First-principles data

A surface Mo atom (bonded to 2 O and 10 Mo, and to O of the adsorbate; 1.1 Å below the adsorbate-free surface's top heavy atom) beside reacted SiMe3(OEt) (split into C3H9Si (on O) and C2H5O (on Mo)) on Mo(110), with half a layer of O in threefold hollows (2×1) (coverage 0.89 per nm²) was studied in PBEsol ΔSCF on r2SCAN+rVV10 geometries (remark: its lab check passed, but had no case like this; other products may be lower), where its Fermi-referenced Mo 3d5/2 XPS binding energy calibrated to a single measured peak equals 228.32 eV and its ΔBE(Mo 3d5/2) vs. the substrate peak equals 0.42 eV.